First-principles data

According to r2SCAN meta-GGA, an O atom (bonded to 2 In and 1 Zn; 3.28 Å from the defect) at an O vacancy (charge +2; the missing O was bonded to 2 In and 1 Ga; nearest metals In at 2.1 Å, In at 2.3 Å, Ga at 2.7 Å, Ga at 3.3 Å and Ga at 3.9 Å) in low-density a-InGaZnO4 (ρ = 4.75 g/cm³) (remark: not checked against measurements; a learned potential made the glass; without the cell's charged background, about 0.2 eV higher per unit of positive charge; with the core hole its sign may differ) has an initial-state ΔBE(O 1s) vs. the O mean in the defect-free film of 0.60 eV and a defect-induced initial-state shift in the O 1s binding energy of the same atom of 0.27 eV.

At the r2SCAN meta-GGA level, an O atom (bonded to 1 Ga and 3 Zn; 3.08 Å from the defect) at interstitial H (charge -1; as H on metal; nearest metals Zn at 1.7 Å, Ga at 1.8 Å, In at 2.6 Å, Ga at 3.2 Å and Zn at 3.2 Å) in amorphous multicomponent oxide with In, Ga and Zn cations in a mole ratio of 3:1:2 (remark: not checked against measurements; a learned potential made the glass; usually not the lowest form at this charge; without the cell's charged background, about 0.2 eV higher per unit of positive charge; with the core hole its sign may differ) shows an initial-state ΔBE(O 1s) vs. the O mean in the defect-free film of -0.50 eV and a defect-induced initial-state shift in the O 1s binding energy of the same atom of -0.06 eV.

At the r2SCAN meta-GGA level, an O atom (bonded to 1 In, 1 Ga and 1 Zn; 3.32 Å from the defect) at interstitial H (charge -1; as a hydroxyl; nearest metals Ga at 2.5 Å, Ga at 2.6 Å, Zn at 2.7 Å, Zn at 2.7 Å and Zn at 3.0 Å) in amorphous multicomponent oxide with In, Ga and Zn cations in a mole ratio of 2:1:2 (remark: not checked against measurements; a learned potential made the glass; it may ionize in a larger cell; metals trap two of the electrons, and in HSE06 such forms are almost never as stable as charge +1; includes a lasting rearrangement of the glass; without the cell's charged background, about 0.2 eV higher per unit of positive charge; with the core hole its sign may differ) shows an initial-state ΔBE(O 1s) vs. the O mean in the defect-free film of 0.43 eV and a defect-induced initial-state shift in the O 1s binding energy of the same atom of 0.04 eV.

At the r2SCAN meta-GGA level, an O atom (bonded to 4 In; 2.63 Å from the defect) at an O vacancy holding two H (charge 0; as two H on metals; the missing O was bonded to 4 In; nearest metals In at 2.1 Å, In at 2.2 Å, In at 2.3 Å, In at 2.3 Å and In at 3.4 Å) in amorphous In-Ga-Zn oxide (In:Ga:Zn = 10:1:1) (remark: not checked against measurements; a learned potential made the glass; with the core hole its sign may differ) shows an initial-state ΔBE(O 1s) vs. the O mean in the defect-free film of 0.12 eV and a defect-induced initial-state shift in the O 1s binding energy of the same atom of 0.12 eV.

According to r2SCAN meta-GGA, an O atom (bonded to 1 In and 2 Zn; to 1 In and 3 Zn without the defect; 3.35 Å from the defect) at an O vacancy (charge +2; the missing O was bonded to 1 Ga and 3 Zn; nearest metals Zn at 2.1 Å, Ga at 2.3 Å, Zn at 2.5 Å, Zn at 2.6 Å and Zn at 3.1 Å) in amorphous multicomponent oxide with In, Ga and Zn cations in a mole ratio of 1:3:6 (remark: not checked against measurements; a learned potential made the glass; includes a lasting rearrangement of the glass; without the cell's charged background, about 0.2 eV higher per unit of positive charge; with the core hole its sign may differ) has an initial-state ΔBE(O 1s) vs. the O mean in the defect-free film of -0.64 eV and a defect-induced initial-state shift in the O 1s binding energy of the same atom of -0.26 eV.

According to r2SCAN meta-GGA, an O atom (bonded to 1 Ga and 3 Zn; 2.89 Å from the defect) at an O vacancy holding one H (charge +1; as H on metal; the missing O was bonded to 1 In, 1 Ga and 1 Zn; nearest metals Ga at 1.7 Å, Zn at 1.9 Å, In at 2.9 Å, Zn at 3.5 Å and Ga at 3.5 Å) in amorphous In-Ga-Zn oxide (In:Ga:Zn = 1:2:1) (remark: not checked against measurements; a learned potential made the glass; includes a lasting rearrangement of the glass; without the cell's charged background, about 0.2 eV higher per unit of positive charge; with the core hole its sign may differ) has an initial-state ΔBE(O 1s) vs. the O mean in the defect-free film of 0.69 eV and a defect-induced initial-state shift in the O 1s binding energy of the same atom of 0.23 eV.

According to r2SCAN meta-GGA, an O atom (bonded to 1 In, 1 Ga and 1 Zn; 2.50 Å from the defect) at an O vacancy holding two H (charge 0; as two H on metals; the missing O was bonded to 3 In; nearest metals In at 2.0 Å, In at 2.2 Å, In at 2.3 Å, Ga at 3.0 Å and Zn at 3.1 Å) in amorphous In-Ga-Zn oxide (In:Ga:Zn = 4:2:3) (remark: not checked against measurements; a learned potential made the glass; with the core hole its sign may differ) has an initial-state ΔBE(O 1s) vs. the O mean in the defect-free film of -0.17 eV and a defect-induced initial-state shift in the O 1s binding energy of the same atom of -0.10 eV.

At the r2SCAN meta-GGA level, an O atom (bonded to 1 Ga and 2 Zn; 3.61 Å from the defect) at interstitial H (charge +1; as a hydroxyl; nearest metals Zn at 2.4 Å, Zn at 2.5 Å, Ga at 2.6 Å, Zn at 2.7 Å and In at 2.7 Å) in amorphous multicomponent oxide with In, Ga and Zn cations in a mole ratio of 1:3:2 (remark: not checked against measurements; a learned potential made the glass; without the cell's charged background, about 0.2 eV higher per unit of positive charge; with the core hole its sign may differ) shows an initial-state ΔBE(O 1s) vs. the O mean in the defect-free film of -0.02 eV and a defect-induced initial-state shift in the O 1s binding energy of the same atom of 0.24 eV.

At the r2SCAN meta-GGA level, an O atom (bonded to 1 In, 1 Ga and 1 Zn; 3.45 Å from the defect) at interstitial H (charge -1; as a hydroxyl; nearest metals Zn at 2.5 Å, Zn at 2.6 Å, In at 2.7 Å, In at 2.8 Å and Zn at 2.9 Å) in amorphous In-Ga-Zn oxide (In:Ga:Zn = 1:1:4) (remark: not checked against measurements; a learned potential made the glass; it may ionize in a larger cell; metals trap two of the electrons, and in HSE06 such forms are almost never as stable as charge +1; without the cell's charged background, about 0.2 eV higher per unit of positive charge; with the core hole its sign may differ) shows an initial-state ΔBE(O 1s) vs. the O mean in the defect-free film of -0.35 eV and a defect-induced initial-state shift in the O 1s binding energy of the same atom of -0.18 eV.

According to r2SCAN meta-GGA, an O atom (bonded to 1 Ga and 3 Zn; 2.89 Å from the defect) at interstitial H (charge -1; as H on metal; nearest metals Zn at 1.7 Å, Zn at 1.7 Å, Zn at 2.8 Å, Ga at 2.8 Å and Zn at 3.1 Å) in amorphous ternary oxide containing gallium and zinc in a mole ratio of 1 to 2 (remark: not checked against measurements; a learned potential made the glass; usually not the lowest form at this charge; without the cell's charged background, about 0.2 eV higher per unit of positive charge; with the core hole its sign may differ) has an initial-state ΔBE(O 1s) vs. the O mean in the defect-free film of -0.30 eV and a defect-induced initial-state shift in the O 1s binding energy of the same atom of -0.05 eV.

According to r2SCAN meta-GGA, an O atom (bonded to 2 In and 1 Ga; to 2 In and 2 Ga without the defect; 3.30 Å from the defect) at an O vacancy holding one H (charge +1; as H on metal; the missing O was bonded to 2 In and 1 Ga; nearest metals In at 2.0 Å, In at 2.2 Å, Ga at 2.9 Å, In at 3.3 Å and In at 3.9 Å) in amorphous multicomponent oxide with In, Ga and Zn cations in a mole ratio of 4:1:1 (remark: not checked against measurements; a learned potential made the glass; includes a lasting rearrangement of the glass; without the cell's charged background, about 0.2 eV higher per unit of positive charge; with the core hole its sign may differ) has an initial-state ΔBE(O 1s) vs. the O mean in the defect-free film of -0.53 eV and a defect-induced initial-state shift in the O 1s binding energy of the same atom of -0.46 eV.

According to r2SCAN meta-GGA, an O atom (bonded to 4 In; 2.92 Å from the defect) at interstitial H (charge -1; as H on metal; nearest metals In at 1.9 Å, In at 2.0 Å, Ga at 2.6 Å, Ga at 3.1 Å and In at 3.1 Å) in amorphous multicomponent oxide with In, Ga and Zn cations in a mole ratio of 2:2:1 (remark: not checked against measurements; a learned potential made the glass; usually not the lowest form at this charge; without the cell's charged background, about 0.2 eV higher per unit of positive charge; with the core hole its sign may differ) has an initial-state ΔBE(O 1s) vs. the O mean in the defect-free film of -0.07 eV and a defect-induced initial-state shift in the O 1s binding energy of the same atom of 0.00 eV.